1. Cu(111) + 6.1 Br/nm² (adsorbed on the bare surface), 0.66 nm² slab cell: r2SCAN+rVV10 (remark: from a provisional projection) mean Br-Cu ICOHP (added Br bonded to 3 Cu, in an hcp hollow) -1.16 eV, mean Br-Cu bond order ICOBI (added Br bonded to 3 Cu, in an hcp hollow) 0.18